compound  symmetry  system  method  remark  result
La3BeCrS7  P63  at 300 K  DFT-r2SCAN  -  phonon frequency below which 50% of the heat is carried for a grain size of 100 nm 47 1/cm; phonon frequency below which 90% of the heat is carried for a grain size of 100 nm 171 1/cm
Ba2SrUO6  P21/c  -  DFT-r2SCAN  without LO-TO splitting  highest optical phonon frequency at Γ 713 1/cm
Mg2VO3(PO4)  Cm  -  DFT-r2SCAN  -  elastic stiffness constant C11 151 GPa; elastic stiffness constant C12 74.0 GPa; elastic stiffness constant C13 90.1 GPa; elastic stiffness constant C22 177 GPa; elastic stiffness constant C23 102 GPa; elastic stiffness constant C33 205 GPa
columbite-type MgV2O6  Pbcn  n-type carriers  HSE06+SOC  The electrons are so heavy that they may hop rather than move in bands, which the calculation assumes  Seebeck coefficient S at T = 900 K and doping concentration 1e+18 cm⁻³ -840 μV/K; Seebeck coefficient S at T = 900 K and doping concentration 1e+19 cm⁻³ -642 μV/K; Seebeck coefficient S at T = 900 K and doping concentration 1e+20 cm⁻³ -443 μV/K; Seebeck coefficient S at T = 900 K and doping concentration 1e+21 cm⁻³ -246 μV/K